First-principles data

crystal  space group  system  method  average nearest-neighbor distance ⟨d$_{NN}$⟩ [angstrom]  shortest P–X distance (X in the first shell) [angstrom]  maximum first-shell P–neighbour separation r$_{max}$ [angstrom]
PbIrPAs  P3m1  under biaxial strain of +2% in the (0001) plane, other dimensions fixed  r²SCAN  2.434  2.274  2.274